DFT results

[r2SCAN+rVV10] monoclinic Cd₃SiAs₃ (No. 13), (101̄)-oriented surface: surface energy per unit area = 0.6 J m⁻²
[r²SCAN] rhombohedral Co₄Mn (No. 166), (112̄0)-oriented surface: surface energy per unit area = 2.4 J m⁻²
[r2SCAN+rVV10] monoclinic Sb₄TeSe₅ (No. 11), (100)-oriented surface: surface energy per unit area = 0.2 J m⁻²
[r2SCAN+rVV10] Li2TiSe3 (C2/m), (11-2) surface: surface energy per unit area = 0.5 J m⁻²